Compound & Case & Method & Remark & ¹⁷⁷Hf Fermi contact hyperfine interaction [MHz] & Axial part (A∥ − A$_{iso}$)/2 of the ¹⁷⁷Hf hyperfine tensor [MHz] \\
\hline
monoclinic hafnia & complex of niobium on the hafnium site and zirconium on the hafnium site, charge 0, spin 1/2, about C1 symmetry, nucleus: Hf with 7 O at 2.04 to 2.26 Å, 3.29 Å from the atom with the most spin & DFT-HSE06 & hardly checked against measurements for such a metal; the isotropic part lacks core polarization & 7.09 & 0.29 \\